Computed values

When indium aluminum nitride (InAl2N3) (I-4m2, #119) is calculated with PBEsol+D3(BJ), the lowest optical phonon at the zone centre (negative if imaginary) is 151.5 cm⁻¹.
When ordered W0.5Mo0.5SSe (P-6m2, #187) is calculated with PBE+D3(BJ), the lowest optical phonon at the zone centre (negative if imaginary) is 32.59 cm⁻¹.